Calculated properties

Compound & Symmetry & Case & Method & Remark & E_surf [J m-2] \\
\hline
Ru3Rh & P63/mmc & (10-11) surface & DFT (PBEsol) & - & 2.96 \\
TiNbMn4Sb2 & P4/mmm, #123 & (113)-oriented surface & r2SCAN meta-GGA & - & 1.04 \\
Sr2NiPd6 & R-3m, #166 & (0001)-oriented surface & r2SCAN meta-GGA & - & 1.04 \\
PCl5 & P4/nmm, #129 & (101)-oriented surface & r2SCAN+rVV10 & perhaps lowered by a distortion & 0.22 \\
Sn4PoSe3 & Pm-3m, #221 & (310)-oriented surface & r2SCAN+rVV10 & perhaps lowered by a distortion & 0.26 \\
LiLu(NO3)3Cl & P1 & (100) surface & r2SCAN meta-GGA & - & 0.10 \\
ordered K0.5Na0.5TiTe2 & P2/c, #13 & (010)-oriented surface & r2SCAN meta-GGA & - & 0.24 \\
BaTiS3 & Cmc2_1, #36 & (010)-oriented surface & r2SCAN meta-GGA & - & 0.30 \\
CaPb2Cd5O8 & I4/mmm, #139 & (001)-oriented surface & r2SCAN meta-GGA & - & 0.23 \\
Cs8MoAs14O4 & C2, #5 & (11-2)-oriented surface & r2SCAN+rVV10 & - & 0.24 \\
Ti2V3N5 & C2/m, #12 & (201)-oriented surface & r2SCAN meta-GGA & - & 1.56 \\
Hf2VRu3 & P-3m1, #164 & (10-12)-oriented surface & r2SCAN meta-GGA & - & 2.38 \\